Simulation summary

## NbCl5 (P21/c, No. 14)
r2SCAN+rVV10 shifted to the HSE06 gap results
n∞: 2.10
high-frequency relative permittivity: 4.43
RI at 589 nm: 2.23
Δn (long-wavelength limit): 0.144
birefringence (λ = 589 nm): 0.194
Abbe number: 11

## MgCrPaO6 (C2, No. 5)
r2SCAN shifted to the HSE06 gap results
n∞: 2.36
high-frequency relative permittivity: 5.55
RI at 589 nm: 2.61
Δn (long-wavelength limit): 0.412
birefringence (λ = 589 nm): 0.600
lowest photon energy with direct absorption coefficient α_dir ≥ 1 μm⁻¹: 2.30 eV

## LiGeCl3 (R3m, No. 160)
r2SCAN+rVV10 shifted to the HSE06 gap results
n∞: 1.81
high-frequency relative permittivity: 3.28
RI at 589 nm: 1.85
Δn (long-wavelength limit): 0.031
birefringence (λ = 589 nm): 0.038
Abbe number: 28

## Ca4Te3Se (Cmmm, No. 65)
r2SCAN+rVV10 shifted to the HSE06 gap results
n∞: 2.40
high-frequency relative permittivity: 5.75
RI at 589 nm: 2.57
Δn (long-wavelength limit): 0.002
birefringence (λ = 589 nm): 0.004
lowest photon energy with direct absorption coefficient α_dir ≥ 1 μm⁻¹: 3.29 eV